{"compound": "SnTi₂Ca₂O₈", "space_group": "C2/m", "system": "(110) facet, 5.3 Å thick", "method": "PBEsol", "valence band maximum below the vacuum level [eV]": 7.02}
{"compound": "SnZrS₄", "space_group": "Imma", "system": "(110) facet, 7.7 Å thick", "method": "HSE03", "valence band maximum below the vacuum level [eV]": 6.65}